Calculated properties

formula; space group; theory; ΔEf [eV per atom]
BaRuF6; R-3m; DFT (PBEsol); -2.6